Computed values

Q: What does r2SCAN+rVV10 give for a surface Si atom (bonded to 3 Co and 3 Si, and to Co of the adsorbate; 0.1 Å above the adsorbate-free surface's top heavy atom) beside intact adsorbed CoCp(CO)2 on clean CoSi2(111) surface with Si–Co–Si trilayer termination (coverage 0.91 per nm²) (remark: partly dissociated, with a bond stretched by over 18%)?
A: The length of the shortest silicon–cobalt bond is 2.26 Å, the longest Si-Co bond distance is 2.31 Å, the minimum bond distance r_min(Si–Si) is 2.59 Å, the largest bond length d(Si–Si) is 2.61 Å and the bond length between surface Si and adsorbate Co is 2.34 Å.